Calculations on a surface Ta atom (bonded to 10 Ta, and to N of the adsorbate; 0.2 Å above the adsorbate-free surface's top heavy atom; one of 2 alike) beside reacted N2O (split into N2 (on Ta) and O (on Ta)) on bare (110)-oriented tantalum surface (coverage 0.81 per nm²) with r²SCAN+rVV10 (remark: other products may be lower) yield a min. Ta-Ta bond distance of 2.81 Å, a max. Ta-Ta bond distance of 3.41 Å and a tantalum–nitrogen bond distance to the adsorbate of 2.11 Å.